DFT results

According to HISS, a vacancy of S in zinc-blende ZnS (space group F-43m) (net spin 1 μB at charge +1 and 0 μB at charge 0) (remark: one charge is never the lowest (negative U); such values missed their lab check) has a structural relaxation energy of the q = +1 state from the atomic positions of the q = 0 state of 1.45 eV and a structural relaxation energy of the q = 0 state from the atomic positions of the q = +1 state of 1.29 eV. According to r²SCAN+rVV10, an Al atom (in C2H6Al; bonded to 2 C, and to 2 O of the surface) of the adsorbed product of the step O-H* + AlMe3 → O-AlMe2* + CH4 on hydroxylated rutile SnO2(110), with 4.7 terminal OH and 4.7 bridging OH per nm² (coverage 0.78 per nm²) (remark: the product may have lower forms) has a bond length d(Al-C) of 1.96 Å, a minimum Al–O bond distance to the substrate of 1.84 Å, a length of the longest bond from aluminum to surface oxygen of 1.89 Å and a height relative to the topmost heavy atom of the surface before adsorption of 0.9 Å. According to PBEsol ΔSCF on r²SCAN+rVV10 geometries, a Cl atom (bonded to Si) of intact adsorbed SiCl3 on bare Cu(111) (coverage 1.14 per nm²) (remark: not checked against measurements) has a ΔBE(Cl 2p3/2) vs. Cl bonded to H in HCl(g) (adsorbate-free surface work function Φ added) of -3.45 eV. According to DFT (r2SCAN), the vacancy-H pair (V_Cd–H_i) in zinc-blende CdTe (charge -1, C3v symmetry, local vibrational mode: the highest of 2, mainly a stretch of Te-H) has a mode kinetic energy fraction on the defect H of 0.99 and a displacement angle θ relative to ⟨111⟩ (defect H) of 0 degrees. According to ωB97M-V//ωB97X-D3(BJ), the protonolysis reaction MoI4 + (CH3)2NNH2 → Mo(CH3N(CH3)NH)I3 + HI in the gas phase (remark: this method missed its lab check on transition metals' reaction enthalpies) has a reaction enthalpy ΔH_r (298 K) of -22.0 kJ mol⁻¹, a reaction Gibbs free energy (T = 100 °C, p = 1 bar) of -16.9 kJ mol⁻¹, a reaction Gibbs free energy (T = 200 °C, p = 1 bar) of -15.9 kJ mol⁻¹, a reaction Gibbs free energy (T = 300 °C, p = 1 bar) of -15.2 kJ mol⁻¹ and a reaction Gibbs free energy (T = 400 °C, p = 1 bar) of -14.6 kJ mol⁻¹. At the DFT (r2SCAN) level, an In atom (bonded to 6 O; 3.78 Å from the defect) at an O vacancy (charge +2; the missing O was bonded to 3 In; nearest metals In at 2.1 Å, In at 2.1 Å, In at 2.7 Å, Zn at 3.0 Å and In at 3.8 Å) in a-InZnO (In:Zn = 5:1) (remark: not checked against measurements; a learned potential made the glass; without the cell's charged background, about 0.2 eV higher per unit of positive charge; with the core hole its sign may differ) shows an initial-state In 1s core-level shift (CLS) from the mean In binding energy in the defect-free film of -0.23 eV and a defect-induced initial-state shift in the In 1s binding energy of the same atom of -0.01 eV. At the HSE06-D3(BJ)//r²SCAN+rVV10 level, the reaction O-H* + SiMe(OMe)3 + H2O → O-SiMe(OMe)2* + MeOH + H2O (first ligand exchange) on α-cristobalite SiO2(101) with 4.9 single silanols per nm² (1.63 nm² cell) shows a slab LUMO energy relative to vacuum after the reaction step (any gaseous product removed) of -1.16 eV. According to r²SCAN on HSE06 geometries, a vanadium substitutional on Ga in ZB GaAs (charge -1, spin 3/2, about C3v symmetry, nucleus: As with 3 Ga at 2.42 to 2.44 Å and 1 V at 2.51 Å, 2.51 Å from the atom with the most spin, mean of 3 alike) (remark: the isotropic part lacks core polarization; in a test radical the isotropic part was over 25% off the all-electron value) has a ⁷⁵As isotropic hfcc of -40.8 MHz and a b(⁷⁵As) (anisotropic hf term, A∥ = a + 2b) of -3.32 MHz.